| compound | system | method | remark | result |
|---|---|---|---|---|
| pristine Mo(110) | reaction HfCp(OMe)3 → Hf(C5H5)(OMe)2* + OMe* (HfCp(OMe)3 = (cyclopentadienyl)trimethoxohafnium), 1.12 nm² supercell | RPBE//r2SCAN+rVV10 | not checked against measurements | reaction energy (from the separated reactants to the adsorbed products, with the surface annealed) -0.73 eV |
| carbon-depositing step CC(O)O* → CO2* + C* on the (111) face of iridium | - | rev-vdW-DF2 | not checked against measurements | reaction energy (each species adsorbed separately) -0.21 eV |
| conversion of surface-bound cyclo[CH(O)CH2CH2CHCHCH] to cyclo[CCH(O)CH2CH2CHCH] by O adatoms, with OH* as co-product, on Ru(10-11) | - | r2SCAN+rVV10//rev-vdW-DF2 | not checked against measurements | reaction energy (each species adsorbed separately) 0.26 eV |
| reaction AlH2(Me-amd)* → AlH(Me-amd)* + H* on Al/Rh-terminated RhAl(110) | Me-amd: N,N'-dimethylacetamidinate | RPBE//rev-vdW-DF2 | this method puts whole depositions too far uphill | reaction energy (each species adsorbed separately) -0.03 eV |
| elementary step Rh(CH3)(PF3)2* + * → Rh(PF3)2* + CH3* on Rh(211) | - | RPBE//rev-vdW-DF2 | this method puts whole depositions too far uphill | reaction energy (each species adsorbed separately) -1.03 eV |
| the reaction Al(Me-amd)* → Al* + Me-amd* on Al-terminated θ-CuAl2(001) precovered with 8.2 N per nm² | 1.46 nm² cell, Me-amd: N,N'-dimethylacetamidinate | RPBE//rev-vdW-DF2 | this method puts whole depositions too far uphill; the surface itself rearranges; the layer rearranges into a higher form than its reference, and a lower one may exist; an adsorbed atom has sunk below the surface; the search may have missed a lower arrangement of the layer; may include a further rebuilding of the surface | reaction energy (each species adsorbed separately) 0.59 eV |
| CH3OH(ads) → CH2OH(ads) + H(ads) on Si-terminated NbSi2(10-12) | - | RPBE//rev-vdW-DF2 | not checked against measurements | reaction energy (each species adsorbed separately) -0.08 eV |
| SiF3N(CH3)2(ads) → SiF2N(CH3)2(ads) + F(ads) on Ni-terminated δ-Ni2Si(100) (axes b < a < c) | - | rev-vdW-DF2 | not checked against measurements | reaction energy (each species adsorbed separately) -0.13 eV |